Computed values

According to r²SCAN with HSE06 band edges, a Cl-on-O substitution (Cl_O) in zinc diselenite (Pbcn) (site 4c at 0 0.43 0.25, in equilibrium with the phases into which the crystal would decompose) (remark: further charges may be stable) has a ΔEf(q = +1) with the Fermi energy at the VBM of 0.21 eV, a ΔEf(q = 0) with the Fermi energy at the VBM of 2.77 eV and a ΔEf(q = -1) with the Fermi energy at the VBM of 5.18 eV.
At the DFT-r2SCAN level, the Ba3Y2Cu2PtO10(100) surface (C2/m) (terminated by YO2 over O) shows an outward shift δz of outer O atoms with respect to mid-slab of -0.13 angstrom and an outward shift δz of outer Y atoms with respect to mid-slab of -0.30 angstrom.
At the r²SCAN+rVV10 with HSE06 band edges level, an As-on-Se substitution (As_Se) in Rb2Se2 (P-62m) (site 4h at 1/3 2/3 0.2, in the growth that favours it most) shows an energy of defect formation with the Fermi level at the gap centre of 2.01 eV.
According to DFT-r2SCAN, the (0001) surface of MgSiTeO6 (P-31c) (ending in half a plane of Mg over 3 O) has a surface energy of 1.03 J/m2.
According to HSE06 on a learned potential's paths, V_O migration in Sr2CoSbO6 (C2/m) (ion charge: -2, path: the easiest) has a diffusion barrier of 0.79 eV.
According to DFT-r2SCAN, the NiIrO4(010) surface (Cmmm) (terminated by O over NiIrO2) has a μ_loc (topmost Ni atoms) of 1.35 μB.
At the DFT-r2SCAN level, the (001) surface of MnFeGa (Pnma) (ending in Mn over Ga) shows a surface energy of 1.67 J/m2.
According to DFT-r2SCAN, a complex of a substitutional O impurity and a substitutional S impurity (O_C–S_C) in diamond (carbon) (remark: O_C–S_C(-1) has rearranged away from the named sites) has a complex binding energy for (O_C–S_C)^{-1} from O_C^{-1} + S_C^{0} (positive means attraction) of 5.91 eV.
At the r²SCAN+U level, the double perovskite Mn2CrSbO6(101) surface (terminated by O over O and O) shows a surface energy of 1.22 J/m2.
According to DFT-r2SCAN, a configurationally random alloy of V0.75Nb0.25B2 (P6/mmm) has an average V–B nearest-neighbor distance of 2.32 angstrom and an average Nb–B nearest-neighbor distance of 2.36 angstrom.
According to DFT-HSE06, the BaIn2Te2S2(001) surface (Cccm) (terminated by half a layer of Ba over Te, from the bulk band edges) has an E_vac − E_VBM of 4.81 eV.
According to DFT-r2SCAN, the (100) surface of KNaGdNbO5 (P4/nmm) (ending in 2 O over KNaGdNbO, from the bulk band edges) has a conduction band minimum below the vacuum level of 0.26 eV.